First-principles data

With MACE-MPA-0 (machine-learned potential), we obtain for YInAlN3 (P21) (+3.6% [100]/[010] shear strain) an energy relative to the unstrained cell of 3.630 meV/atom and a shear stress of 2.212 GPa.
Calculations on ReO3 (rhenium(VI) oxide) (P6322) (+3% biaxial strain parallel to (0001)) with GGA-PBEsol (remark: doubtful) yield an energy relative to the unstrained cell of 19.11 meV/atom.
Calculations on TiO2 (Fd-3m) (-2.4% uniaxial strain along [001]) with GGA-PBE yield an energy relative to the unstrained cell of 1.576 meV/atom and a uniaxial stress, positive in tension of -0.789 GPa.
Calculations on a sheet of HfNbS4 (ε_biax = +1% in plane) with PET-OMAD-S (machine-learned potential) yield an energy relative to the unstrained cell of 1.937 meV/atom and a mean in-plane stress, positive in tension of 0.886 N/m.